Computed values

zirconium disilicide (Cmcm, #63) (C49-type, c < a < b, shear on the (010) plane in the [100] direction, all other stresses relaxed) was studied in DFT (r2SCAN) (remark: not checked against measurements), where its engineering shear strain at peak shear stress equals 19.2 %.

palladium silicide (P-62m, #189) (Fe2P structure, sheared on the (0001) plane in the [-12-10] direction, all other stresses zero) was studied in DFT-PBEsol (remark: not checked against measurements), where its engineering shear strain at peak shear stress equals 15.2 %.

NiAl3 (Pnma) (cementite-type structure, axes c < a < b, in shear on (010) along [100], other stresses relaxed) was studied in DFT-PBEsol (remark: not checked against measurements), where its engineering shear strain at peak shear stress equals 21 %.

Pd2Al3 (P-3m1, #164) (D5₁₃ lattice, sheared in [-12-10] on (10-11) with the cell free to relax all other stresses) was studied in DFT-PBEsol (remark: not checked against measurements; the indices depend on the axes' setting, which may be turned 180° about c from the usual one; in r2SCAN an instability sets in before the peak), where its engineering shear strain at peak shear stress equals 24.5 %.

Within DFT-PBEsol, CdTe (F-43m) (in shear on (111) along [-1-12], other stresses relaxed) (remark: not checked against measurements; in r2SCAN an instability sets in before the peak) is found to have an engineering shear strain at peak shear stress of 38.5 %.

zirconia (Pca21, #29) (polar o-phase (b < c < a setting), (001)[010] shear, remaining stresses relaxed) was studied in DFT (r2SCAN) (remark: not checked against measurements; the crystal gives way abruptly), where its engineering shear strain at peak shear stress equals 9.6 %.

RuSi (Pm-3m) (in shear on (112) along [11-1], other stresses relaxed) was studied in DFT (r2SCAN) (remark: not checked against measurements; in r2SCAN an instability sets in before the peak), where its engineering shear strain at peak shear stress equals 24.5 %.

Within RPBE, tungsten (Pm-3n, #223) (A15 structure, (011)[100] shear, all other stress components relaxed) (remark: not checked against measurements) is found to have an engineering shear strain at peak shear stress of 24.5 %.